Calculated properties

Crystal & System & Functional & Remark & Result \\
\hline
two-atom system of uncharged Mg and Cu in free space & lowest electronic state found, the interaction energy over the bare nuclei's repulsion & scalar-relativistic r²SCAN & not checked against measurements & screening function χ at an internuclear separation of 1.6 Å 0.00105; screening function χ at an internuclear separation of 1.8 Å 0.000241; screening function χ at an internuclear separation of 2 Å -0.000228; screening function χ at an internuclear separation of 2.2 Å -0.000480 \\
an isolated pair of neutral Ag atoms & lowest electronic state found, the interaction energy over the bare nuclei's repulsion & scalar-relativistic r²SCAN & not checked against measurements & screening function χ at an internuclear separation of 2.4 Å -0.000125 \\
two-atom system of uncharged B and N in free space & lowest electronic state found, the interaction energy over the bare nuclei's repulsion & scalar-relativistic r²SCAN & not checked against measurements & screening function χ at an internuclear separation of 0.05 Å 0.731; screening function χ at an internuclear separation of 0.07 Å 0.658; screening function χ at an internuclear separation of 0.1 Å 0.569; screening function χ at an internuclear separation of 0.125 Å 0.507; screening function χ at an internuclear separation of 0.15 Å 0.451; screening function χ at an internuclear separation of 0.2 Å 0.355 \\
an isolated pair of neutral Ar and As atoms & lowest electronic state found, the interaction energy over the bare nuclei's repulsion & scalar-relativistic r²SCAN & not checked against measurements & screening function χ at an internuclear separation of 3 Å 7.31e-05; screening function χ at an internuclear separation of 3.25 Å 3.23e-05; screening function χ at an internuclear separation of 3.5 Å 1.2e-05 \\
two-atom system of uncharged S and Ga in free space & lowest electronic state found, the interaction energy over the bare nuclei's repulsion & scalar-relativistic r²SCAN & not checked against measurements & screening function χ at an internuclear separation of 1.1 Å 0.00696; screening function χ at an internuclear separation of 1.2 Å 0.00476; screening function χ at an internuclear separation of 1.3 Å 0.00305; screening function χ at an internuclear separation of 1.4 Å 0.00175; screening function χ at an internuclear separation of 1.5 Å 0.000785; screening function χ at an internuclear separation of 1.6 Å 8.24e-05 \\
two-atom system of uncharged As and Re in free space & lowest electronic state found, the interaction energy over the bare nuclei's repulsion & scalar-relativistic r²SCAN & not checked against measurements & screening function χ at an internuclear separation of 0.8 Å 0.0111; screening function χ at an internuclear separation of 0.9 Å 0.00764 \\
two-atom system of uncharged F and La in free space & lowest electronic state found, the interaction energy over the bare nuclei's repulsion & scalar-relativistic r²SCAN & not checked against measurements; the basis may hold a barely bound electron too tightly & screening function χ at an internuclear separation of 0.35 Å 0.120 \\
two-atom system of uncharged Mo and Ta in free space & lowest electronic state found, the interaction energy over the bare nuclei's repulsion & scalar-relativistic r²SCAN & not checked against measurements; lacks spin-orbit coupling, which matters here & screening function χ at an internuclear separation of 1.1 Å 0.00312; screening function χ at an internuclear separation of 1.2 Å 0.00200; screening function χ at an internuclear separation of 1.3 Å 0.00124; screening function χ at an internuclear separation of 1.4 Å 0.000723; screening function χ at an internuclear separation of 1.5 Å 0.000375; screening function χ at an internuclear separation of 1.6 Å 0.000152 \\